Within r2SCAN+D3(BJ), SnHfV2S8 (space group P2/m) is found to have a net moment of 0.17 μB per atom.
Within SevenNet-l3i5 (machine-learned potential), YSc2AlN4 (space group Pm, No. 6) is found to have a shear modulus (Hill average) of 51.03 GPa, a Young's modulus (Hill average) of 135.8 GPa, a Poisson's ratio (Hill average) of 0.331, a longitudinal speed of sound in a polycrystal of 7.150 km/s, a transverse speed of sound in a polycrystal of 3.595 km/s and an elastic Debye temperature of 500.9 K.
Within AM05, AgBC4P2N2 (space group Cmm2, No. 35) is found to have a mean electronic relative permittivity of 3.099 and a long-wavelength refractive index (mean over directions) of 1.760.
Within PBEsol+DMFT, AgCuCl6 (space group P312, No. 149) is found to have a largest lasting moment of a d shell in the paramagnet of 0.005 μB and a largest instantaneous moment of a d shell of 0.295 μB.
CaLaNi2Si4 (space group Amm2, No. 38) was studied in OFR2, where its density of states within about 0.2 eV of the Fermi level equals 0.416 states/eV per atom.
Within LDA, Mg2HgZn5Se8 (space group P3m1, No. 156) (lattice fixed to that of Mg2HgZn5S8) is found to have a theoretical smallest direct gap of 0.759 eV.
ZrNb3C4 (space group Pm-3m, No. 221) was studied in r²SCAN, where its energy of formation equals -0.78 eV per atom.
Within MACE-MPA-0 (machine-learned potential), Y2Ir3Cu (space group R-3m, No. 166) is found to have a shear modulus (Hill average) of 53.91 GPa, a Young's modulus (Hill average) of 145.9 GPa, an elastic constant C11 of 269.2 GPa, an elastic constant C12 of 150.3 GPa, an elastic constant C13 of 107.4 GPa and an elastic constant C33 of 233.2 GPa.
Within DD-PBE0, GaAl4P5 (space group I-4, No. 82) (lattice fixed to that of GaAl4As5) is found to have a theoretical band gap of 2.46 eV.
Co2AgAl (space group P3m1, No. 156) ([1-100] axis strained uniaxially by +2%) was studied in SevenNet-l3i5 (machine-learned potential) (remark: without LO-TO splitting), where its top optical phonon equals 306 cm⁻¹.
Within r²SCAN, MgGeZn2S4 (space group Pmm2, No. 25) is found to have a volume of 24.8 Å³ per atom.
Within r2SCAN+SOC, WAlO4 (space group C2/m, No. 12) (+2% biaxial strain in (001), no Poisson relaxation) is found to have a theoretical smallest direct gap of 1.391 eV.
Within HSE06, SrTiPt2Ga (space group I-4m2, No. 119) ((001) biaxial strain, ε = -0.5%) is found to have a density of states within about 0.2 eV of the Fermi level of 0.736 states/eV per atom, an energy relative to the unstrained cell of 0.470 meV/atom and a mean in-plane stress, positive in tension of -0.556 GPa.
NbW3Ti2C3 (space group P3m1, No. 156) was studied in PBEsol, where its density of states within about 0.2 eV of the Fermi level equals 0.445 states/eV per atom, its shear modulus (Hill average) equals 134.7 GPa, its Young's modulus (Hill average) equals 344.5 GPa, its elastic constant C11 equals 473.8 GPa, its elastic constant C12 equals 142.9 GPa and its elastic constant C13 equals 156.0 GPa.
Within r²SCAN, Ag2CuAl (space group Pmmm, No. 47) is found to have a density of 8.370 g/cm³, a mean distance to the nearest neighbour of 2.737 Å, a lattice constant a of 2.909 Å, a lattice constant b of 3.686 Å, a lattice constant c of 5.667 Å and a mean distance from the Ag site to its 12 nearest neighbours of 2.785 Å.
Within EAM (force field), Ti3WPd2 (space group Cmmm, No. 65) (P = 3 GPa) (remark: doubtful: it relaxed to a cell whose proportions differ from the given one's by over 8%) is found to have a volume of 16.6 Å³ per atom.
B2NP (space group P-4m2, No. 115) ((110) biaxial strain, ε = -3%) was studied in PBEsol, where its lowest optical phonon at the zone centre (negative if imaginary) equals 252.4 cm⁻¹.
Within HISS, Ba2OsBiO6 (space group R-3) (at 3 GPa) (remark: not the ground state) is found to have a lowest optical phonon at the zone centre (negative if imaginary) of 34.96 cm⁻¹.
TiMo2S4Se2 (space group P-3m1, No. 164) was studied in rVV10, where its energy of formation equals -0.84 eV per atom.
Within PBEsol+SOC, Fe2TaGe (space group Fm-3m, No. 225) is found to have a density of states within about 0.2 eV of the Fermi level of 0.674 states/eV per atom, a largest spin moment on one atom of 0.591 μB and a largest orbital moment on one atom, in size of 0.006 μB.
Within PET-MAD-S 1.6+D3(BJ) (machine-learned potential), Al3GaS4F4 (space group P3m1, No. 156) is found to have a bulk modulus of 38 GPa.
Within r2SCAN+D4, Ba4As2HBr (space group R-3m) (+3% biaxial strain in the (0001) plane, other dimensions held) is found to have an energy relative to the unstrained cell of 14.08 meV/atom and a mean in-plane stress, positive in tension of 1.968 GPa.
Mg2HfO4 (space group C2/m, No. 12) was studied in PBEsol, where its energy of formation equals -3.10 eV per atom.
Within PBEsol, FeNi5 (space group Cmmm, No. 65) is found to have a net moment of 0.98 μB per atom.
Ga2SiO5 (space group Cmcm, No. 63) was studied in HISS, where its theoretical band gap equals 6.38 eV.
Within HSE06, SrCaBi3 (space group C2/c, No. 15) is found to have a density of states within about 0.4 eV of the Fermi level of 0.343 states/eV per atom and a highest zone-centre vibration of the computed cell of 155.6 cm⁻¹.
Within HSE06+D3(BJ), HfH2SeS (space group C2/m, No. 12) is found to have an elastic Debye temperature of 215.3 K.
Zr3V3C5N (space group P4/mmm) was studied in r²SCAN, where its energy of formation equals -0.73 eV per atom.
Ba2SrCa3As6 (space group R32, No. 155) was studied in BEEF-vdW, where its theoretical band gap equals 0.00 eV.
Within r²SCAN, MgCN2 (space group P6_3/mmc, No. 194) (strained +0.75% in shear between [1-100] and [11-20]) is found to have a mean distance to the nearest neighbour of 1.466 Å, a shortest distance from C to its first shell of neighbours of 1.226 Å and a longest distance from C to its first shell of neighbours of 1.226 Å.
TiPtNiZn (space group I-4m2) was studied in vdW-DF-cx, where its lowest optical phonon at the zone centre (negative if imaginary) equals 130.4 cm⁻¹.
LaAgPb (space group P63mc) was studied in PBEsol, where its density of states within about 0.2 eV of the Fermi level equals 0.194 states/eV per atom.